With a search for surface states (r2SCAN), we obtain for defect chalcopyrite zinc aluminum selenide (remark: may differ on a face or cut of like energy) a calculated extent of unoccupied surface states into the band gap of 0.00 eV, a calculated extent of occupied surface states into the band gap of 1.04 eV and a calculated energy range of the band gap covered by surface states of 1.04 eV.